First-principles data

[DFT (PBEsol)] Mg3Cd3Se2Te4 [P3m1], +0.5% biaxial strain in the (0001) plane (remark: without LO-TO splitting): top zone-centre optical mode = 296 cm-1
[DFT-LDA] YCu4In [F-43m] (remark: doubtful: it includes the strain energy of another functional's geometry): enthalpy of formation = -0.29 eV atom⁻¹
[DFT (PBEsol)] HfPbK2Te4 [P2/m] (remark: doubtful: the gap is so narrow that the bands may be inverted): electron effective mass m* = 0.36 m₀
[DFT (PBEsol)] Co2Al2Ge [P-3m1]: elastic constant C33 = 301.5 GPa, elastic constant C44 = 101.7 GPa, Poisson's ratio νH in the Hill approximation = 0.257, longitudinal acoustic velocity (polycrystalline average) = 6.850 km/s, aggregate shear-wave velocity VS = 3.918 km/s, ΘD (elastic) = 548.8 K
[DFT-LDA] SnFBr [P2_1/m]: average volume per atom = 23.7 A^3/atom
[DFT (PBEsol)] NaCs2AsBr2Cl4 [I4/mmm] (remark: doubtful: the cell and its end members may not have kept one structure): ΔH_mix relative to Cs2NaAsBr6 (Fm-3m) and Cs2NaAsCl6 (Fm-3m) = 4.970 meV atom⁻¹
[r2SCAN+D3(BJ)] PtTa [P4/nmm], (100) biaxial strain, ε = -3%: average volume per atom = 16.2 A^3/atom
[HSE06 hybrid DFT] Pt2NaSe3 [R-3m]: calculated band gap = 1.46 eV
[HSE06 hybrid DFT] NaS2F2 [C2/m]: softest optical mode frequency at q = 0 (negative if unstable) = -159.2 cm-1
[HSE06 hybrid DFT] Al2PtNi [P4/mmm], +1.6% [001] uniaxial strain: average volume per atom = 13.2 A^3/atom
[GFN1-xTB (tight binding)] ordered Sn0.125Ge0.75Si0.125 [P3m1]: average volume per atom = 24.9 A^3/atom
[HSE06 hybrid DFT] GaFe7 [I4/mmm]: elastic constant C44 = 74.32 GPa, largest single-site spin moment (m_max) = 3.110 μB
[r2SCAN+D3(BJ)] Pt3TeSSe4 [Cm]: enthalpy of formation = -0.43 eV atom⁻¹
[HSE06 hybrid DFT] Bi3Y4Sb [Cmmm]: density of electronic states g(E) within roughly 0.2 eV on either side of the Fermi level = 0.093 states/eV per atom, modulus of rigidity (Hill average) = 36.19 GPa, VRH Young's modulus = 90.30 GPa, Poisson's ratio νH in the Hill approximation = 0.248, longitudinal acoustic velocity (polycrystalline average) = 3.815 km/s, aggregate shear-wave velocity VS = 2.209 km/s
[HSE06 hybrid DFT] CuInGa4Se8 [P-42m]: calculated band gap = 1.36 eV
[PBE0] BiSbTe2S [P2/m] (remark: doubtful: it includes the strain energy of another functional's geometry): ΔH_mix relative to Bi2Te2S (R-3m) and Sb2Te2S (R-3m) = 1.783 meV atom⁻¹
[DFT-LDA] Li2SrSnTe4 [I-42m]: average volume per atom = 29.7 A^3/atom
[SCAN+rVV10] Al8PtPd3 [Pm-3m]: calculated band gap = 0.00 eV
[DFT-LDA] ordered ScTe0.5S0.5 [R3m]: Fermi-surface average of vF = 3.036 10⁵ m/s
[GW (G0W0@r2SCAN)] InAlB2N4 [Pm], on the lattice of GaAlB2N4: calculated band gap = 4.16 eV
[rVV10] Sn2TiS3Se3 [P3m1] (remark: doubtful: the gap is so narrow that the bands may be inverted): hole effective mass (harmonic mean over directions) = 0.201 m₀
[r2SCAN meta-GGA] HgGe2Sn2Te5 [Imm2]: enthalpy of formation = -0.11 eV atom⁻¹
[M08-SO] FeLiCl6 [P-1]: largest single-site spin moment (m_max) = 3.667 μB
[r2SCAN meta-GGA] TiAgCuFr2S4 [C222]: calculated lowest direct bandgap = 2.250 eV
[N12] MoSi2-type Pd2Hf (remark: without LO-TO splitting): top zone-centre optical mode = 186 cm-1
[rMS-RPBEl] BiCd6Ba2Sb [Amm2] (remark: doubtful: it includes the strain energy of another functional's geometry): enthalpy of formation = -0.44 eV atom⁻¹
[r2SCAN meta-GGA] Bi2ZnK4 [R-3m] (remark: doubtful): hole effective mass (harmonic mean over directions) = 1.489 m₀
[SevenNet-l3i5 (machine-learned potential)] Al4Cu2NiRu [Pmmm]: enthalpy of formation = -0.49 eV atom⁻¹
[r2SCAN meta-GGA] CuAuZrHf [Cmm2]: theoretical density = 11.99 g/cm^3, average nearest-neighbor distance = 2.810 Å, average nearest-neighbor distance around Zr (CN = 14) = 3.130 Å
[PET-OMat-S (machine-learned potential)] LaScNi4In2 [P-6m2] (remark: without LO-TO splitting): top zone-centre optical mode = 237 cm-1
[HSE03] MoTiCN [I-4m2], in the TiNbCN lattice: density of electronic states g(E) within roughly 0.2 eV on either side of the Fermi level = 0.517 states/eV per atom
[r2SCAN+D3(BJ)] CdCl2 [R-3m]: average volume per atom = 24.8 A^3/atom